Computed values

When an iron dopant on a lanthanum site in hexagonal lanthanum sesquioxide (charge +1, spin 3, about Cs symmetry, nucleus: La with 7 O at 2.32 to 2.73 Å, 3.38 Å from the atom with the most spin, mean of 2 alike) is calculated with HSE, the integrated spin magnetization in the atom's Voronoi volume is 0.000 electrons, the net p-electron spin within the atom's projector augmented-wave sphere is 0.001 electrons and the d-orbital spin population in the atom's PAW sphere is -0.002 electrons.
We ran optB88-vdW on rev-vdW-DF2 geometries on an ordered monolayer of the carboxylic acid C19H38O2 (R-COOH → RCOO* + ½ H2, R = octadecyl) on clean RuAl(110) surface (molecular coverage 3.19 nm⁻², 2 per periodic cell) (remark: this kind of calculation missed its lab check; r2SCAN+rVV10's magnetism here may be an artefact; such changes were mostly too negative; noisy by about 0.05 eV) and found that its work-function modification Δϕ due to the coating is -1.03 eV.
We ran r²SCAN ΔSCF on r²SCAN+rVV10 geometries on an S atom (in C2H5S; bonded to C, and to Hf of the surface) of reacted EtSH (split into C2H5S (on Hf) and H (on O)) on pristine am-HfO2 surface (adsorbed at an areal density of 0.84/nm²) (remark: not checked against measurements; one small patch, and a learned potential made the glass; other products may be lower) and found that its S 2p3/2 binding energy minus that of S attached to H and C in gaseous CH3CH2SH is -2.74 eV, its initial-state part of the S 2p3/2 shift (relative to S bonded to H and C in gaseous EtSH) is -0.67 eV and its final-state (screening) part of the S 2p3/2 shift (relative to S bonded to H and C in gaseous EtSH) is -2.07 eV.
We ran DD-r²SCAN on Cr on Ti's site in anatase TiO2 (I41/amd) (net spin 2 μB at charge +2 and 1 μB at charge +1) (remark: the same atoms are lower as another defect; the spin is unsure; from an extrapolated curve; such values missed their lab check) and found that its Franck–Condon relaxation energy in charge state +2 after a vertical transition from charge state +1 is 1.18 eV and its S (q = +2, from the q = +1 geometry) is 26.
We ran LAK + Landauer transport on Mo at the Σ3 (112)[1-10] symmetric tilt grain boundary in fcc Rh (substituting for Rh, 5.65 solute atoms per nm²) (remark: the same calculation in r2SCAN missed its lab check on pure metals' clean boundaries; the solute hardly binds there; the solute's site lies off the boundary plane; may not be converged) and found that its solute contribution to the specific grain boundary resistance is 0.167 fΩ m², its RA is 0.514 fΩ m², its average reflection probability R is 54.5 % and its specific Landauer conductance (per unit area) is 1.061 ×10¹⁵ S/m².
We ran r²SCAN+rVV10 on a 4-atom Nb cluster on monolayer 1T-PtSe2 (lowest heaped or upright form) and found that its minimum Nb–Nb distance within the cluster is 2.46 angstrom, its nearest-neighbour distance to surface Se is 2.49 angstrom, its overall charge state of the cluster from Bader charge analysis is 2.22 e, its net Hirshfeld spin moment of the cluster is 0.9 Bohr magnetons and its energy to detach the cluster from the support with its shape held frozen (positive if bound) is 6.92 eV.
When a pair made of interstitial hydrogen and a manganese dopant on a gallium site in wurtzite gallium mononitride (P63mc, #186) (charge +1, spin 2, about Cs symmetry, nucleus: Ga with 4 N at 1.93 to 1.95 Å, 3.32 Å from the atom with the most spin, mean of 2 alike) is calculated with DD-PBE0 on HSE06 geometries (remark: the isotropic part lacks core polarization), the A_iso(⁶⁹Ga) is 18.6 MHz and the anisotropic part (A∥ − a_iso)/2 of the ⁶⁹Ga hyperfine interaction is 1.29 MHz.
We ran r²SCAN on B on C's site next to a vacancy of Si in 4H-SiC (P63mc) (on the hexagonal site of C and the quasi-cubic site of Si, net spin 1 μB at charge -2 and 0 μB at charge -3) (remark: the same atoms are lower as another defect; such energies were too low in their lab check) and found that its vertical defect-to-conduction-band transition energy, initial charge -3 is 0.58 eV, its vertical luminescence energy for valence-band hole capture, initial defect charge -3 is 2.03 eV and its optical ionization energy (vertical) for hole detrapping from charge -2 is 2.59 eV.
When CH3OH(ads) on I-precovered Mo(110) with an I areal density of 6.2 × 10^14 cm⁻² (periodic surface cell of 1.12 square nanometres) is calculated with rev-vdW-DF2, the net charge of the adsorbed species by Bader analysis is -0.05 e, the adsorption-induced work function change is -0.27 eV and the ω_max of the adsorbate (harmonic) is 3301 cm-1.
When Pd on Mg's site in MgO (Fm-3m) (charge -1, spin 1/2, about D4h symmetry, nucleus: O with 5 Mg at 1.99 to 2.12 Å and 1 Pd at 2.24 Å, 2.24 Å from the atom with the most spin, mean of 4 alike) is calculated with r²SCAN on HSE06 geometries (remark: in a test radical the isotropic part was over 25% off the all-electron value), the isotropic ¹⁷O hyperfine constant A_iso is -50.6 MHz and the A_dip(¹⁷O) (A∥ = A_iso + 2A_dip) is -11.3 MHz.
When MoSe2 (N = 5) in the AbA–CaC–BcB–CaC–AbA stacking order (atomic planes listed from the bottom, A/B/C for anions and a/b/c for cations) is calculated with r²SCAN+rVV10, the interlayer distance between the facing atomic planes of layers 1 and 2 from the bottom is 3.250 angstrom, the interlayer distance between the facing atomic planes of layers 2 and 3 from the bottom is 3.245 angstrom, the interlayer distance between the facing atomic planes of layers 3 and 4 from the bottom is 3.245 angstrom and the interlayer distance between the facing atomic planes of layers 4 and 5 from the bottom is 3.250 angstrom.
When the reaction Ru(cymene)(tmm)* → Ru(tmm)* + cymene* on Ru(0001) precovered with 3.8 NH per nm² (1.59 nm² cell, cymene: p-cymene, tmm: trimethylenemethane) is calculated with RPBE//rev-vdW-DF2 (remark: the path may rise further; only an estimate, as no saddle converged; the reactant is unbound in this method, so this means little), the barrier height from the adsorbed reactant to the transition state is 0.90 eV.